Calculated properties

When the Mg(Zr)–Cl(O) complex in baddeleyite (ZrO₂) (charge 0, spin 1/2, on the O site with 3 Zr at a mean 2.09 Å, about C1 symmetry, nucleus: Mg with 5 O at 1.95 to 2.45 Å and 1 Cl at 2.34 Å, part of the defect, 2.33 Å from the atom with the most spin) is calculated with DD-PBE0 on HSE06 geometries (remark: this charge is never the stable one; the isotropic part lacks core polarization), the ²⁵Mg Fermi contact term a_iso is 1.28 MHz and the ²⁵Mg axial hyperfine parameter b (A∥ = a + 2b) is -0.22 MHz. We ran B3LYP-D4/C-PCM on the second transition state in the aqueous oxidation of the In-P bond of In(OH)2(H2O)-PH2 (a cluster model of InP) by H2O2 (3 further explicit waters, etchant at 1 mol/L, multistep oxidation; at this point: In-O forms) and found that its r(In–P_leaving) is 2.555 angstrom, its imaginary-mode frequency νi (magnitude) is 70 cm^-1, its indium–oxygen separation along the forming bond is 2.604 angstrom and its angle of the bond being formed to the leaving-group bond is 85 degrees. We ran LAK + defect scattering theory on the V(Si)–Clᵢ complex in CaSi₂ (R-3m, #166) (vacancy at the Si 6c site, NN shell Si at 2.38 Å) (remark: not checked against measurements) and found that its direction-averaged residual resistivity per atomic percent in the dilute limit is 147 μΩ cm per at.%. When the Ga PKA in GaSb (F-43m, #216) (struck atom bonded to 4 Sb, 24.8 eV transferred, single event, 144 atoms per cell, 0 K, initial momentum along [-1 0.15 0.55], 46° off the direction to a bonded atom, Sb lying 4.9 Å downrange at a lateral offset of 1.2 Å) is calculated with r2SCAN molecular dynamics, the distance of the primary knock-on atom (PKA) from its initial position at 59.18 fs is 3.69 angstrom, the distance of the primary knock-on atom (PKA) from its initial position at 86.93 fs is 3.69 angstrom, the distance of the primary knock-on atom (PKA) from its initial position at 131.98 fs is 3.80 angstrom, the distance of the primary knock-on atom (PKA) from its initial position at 193.94 fs is 3.53 angstrom, the distance of the primary knock-on atom (PKA) from its initial position at 291.44 fs is 2.88 angstrom and the distance of the primary knock-on atom (PKA) from its initial position at 433.94 fs is 1.81 angstrom. When the decomposition of adsorbed SiH₂I₂ to adsorbed SiH₂I and adsorbed I on silicon-terminated C54 TiSi₂(111) with 10.3 preadsorbed chlorine atoms per square nanometer (in-plane cell area 1.36 nm²) is calculated with harmonic transition-state theory on optB88-vdW//rev-vdW-DF2 (remark: the same calculation in rev-vdW-DF2 missed its lab check on clean surfaces' barriers; the surface itself rearranges; the layer rearranges into a lower form than its reference; the layer has a lower arrangement that the search missed; the barrier may be too high, as the path starts above the reactants' lowest state; counts from the reactant's rearranged layer; the top may be too high, as its layer is in a higher form than the reactant's; may include a further rebuilding of the surface; no saddle was found on the path), the log10(k1/s⁻¹), forward step, T = 200 °C is -11.2, the log10(k1/s⁻¹), forward step, T = 300 °C is -6.8 and the log10(k1/s⁻¹), forward step, T = 400 °C is -3.7. We ran HSE06 on r2SCAN geometries on the metal atom (of those within 4 Å) whose 1s level changes most at an O vacancy (charge +2) in amorphous oxide with a metal composition of In:Ga:Zn = 5:1:3 (remark: such values missed their lab check; a learned potential made the glass; most sites include a lasting rearrangement of the glass) and found that its ⁶⁷Zn nuclear quadrupole coupling constant C_Q (mean absolute value, 13 sites with Zn in that position) is 37.8 MHz, its minimum absolute nuclear quadrupole coupling constant C_Q of zinc-67 among 13 sites where that atom is zinc is 13.7 MHz, its largest absolute ⁶⁷Zn quadrupole coupling constant C_Q among 13 sites occupied by Zn is 56.5 MHz, its spread (1 s.d.) in the absolute value of the nuclear quadrupole coupling constant C_Q of ⁶⁷Zn among 13 sites where the atom is zinc is 16.0 MHz, its site-averaged ⁶⁷Zn quadrupolar coupling magnitude abs(C_Q) over 6 sites bonded to 3 O is 51.9 MHz and its site-averaged ⁶⁷Zn quadrupolar coupling magnitude abs(C_Q) over 6 sites bonded to 4 O is 26.4 MHz. We ran ωB97X-D3(BJ) on the gas-phase protolysis NbH3Cp2 + HCOOH → NbH3(HCOO)Cp + CpH and found that its ΔS_rxn at 298 K and 1 bar is 33.7 J/(mol K) and its reaction zero-point energy change ΔE_ZPE is -6.8 kJ mol⁻¹. When In on Si's site next to Pt on Si's site in diamond cubic Si (Fd-3m) (in its lowest form at each charge) is calculated with DD-r2SCAN (remark: the spin is unsure), the algebraically smallest eigenvalue of Pij, the elastic dipole tensor, in the -1 charge state with EF at the valence-band edge (positive if the crystal expands) is -1.4 eV, the intermediate principal double-force moment of the defect (elastic dipole, positive = expansive), charge -1, Fermi level at the top of the valence band is 1.3 eV and the elastic dipole tensor, max. principal value (q = -1, EF at VBM, > 0 for expansion) is 17.2 eV. We ran optB88-vdW on rev-vdW-DF2 geometries on an ordered monolayer of the carboxylic acid C13H26O2 (R-COOH → RCOO* + ½ H2, R = dodecyl) on clean ZrN(100) surface (surface density 4.77 molecules per nm², 1 in each cell) (remark: not checked against measurements; noisy by about 0.05 eV) and found that its work function of the unfunctionalized surface is 2.71 eV. When an O atom (in C2H3O2; bonded to C, and to La of the surface; accepting an H bond from O) of the adsorbed product of the step OH* + AcOH → OAc* + H2O on hydroxylated (0001) surface of hexagonal La₂O₃ with 10.0 OH groups per nm² (coverage 0.83 × 10¹⁴ cm⁻²) is calculated with r2SCAN ΔSCF on r2SCAN+rVV10 geometries (remark: its lab check passed, but had no case like this; one of several forms of this termination; the surface is metastable, as it has a lower form; the product may have lower forms; a little less sure, as it converged slowly), the O 1s binding energy (referenced to the vacuum level of the adsorbate-free surface, calibrated to one measured line) is 535.71 eV. We ran DFT (PBEsol) on a substrate-free layer, 1.13 nm thick, parallel to the (111) plane of Pt (Fm-3m, #225) (slab of 5 atomic layers, ordered O adlayer (7.5 atoms/nm²) on the top surface) and found that its relaxed interlayer distance between layers 1 and 2 from the top is 2.288 angstrom, its relaxed interlayer distance between layers 2 and 3 from the top is 2.267 angstrom and its relaxed interlayer distance between layers 3 and 4 from the top is 2.253 angstrom. When SiH3CH3 adsorbed on Si-terminated tetragonal MoSi2(112) precovered with 8.1 Cl per nm² (1.24 nm² cell) is calculated with rev-vdW-DF2 (remark: the surface itself rearranges; the layer has a lower arrangement that the search missed; may include a further rebuilding of the surface), the d_C–H of the adsorbed species is 1.10 angstrom, the d_C–Si of the adsorbed species is 1.88 angstrom and the longest Si-H bond length in the adsorbate is 1.50 angstrom. We ran rev-vdW-DF2 on CH3CH2CH2CH adsorbed on Ir(100) (remark: this method missed its lab check) and found that its E_f (vs. CH₄(g), H₂(g)) is 1.87 eV. When the reaction MgCp2 → Mg(C5H5)* + C5H5* (dissociative adsorption) on bare monoclinic HfO2(-111) (1.31 nm² cell) is calculated with r2SCAN+rVV10, the d_Mg–O (newly formed bond, final state) is 1.96 angstrom and the d_C–Hf (newly formed bond, final state) is 2.71 angstrom. We ran DFT (PBEsol) on Ru_3 cluster supported on a MoTe₂ monolayer (no reaction with the surface) (remark: the same calculation in r2SCAN+rVV10 missed its lab check; rests on an intact structure that is metastable against reacting with the surface; the flat form isn't level) and found that its E(heaped or upright) − E(flat-lying) is -0.06 eV. When an ordered monolayer of the thiol C4H10S (R-SH → RS* + ½ H2, R = butyl) on bare (111)-oriented aluminum surface (surface density 4.84 molecules per nm², 1 in each cell) is calculated with rev-vdW-DF2, the gauche defect count of the molecular tails is 0 per cell, the number of adsorbate–surface bonds averaged over the molecules is 2 per molecule and the mean S_ads–Al_surf bond length is 2.45 angstrom.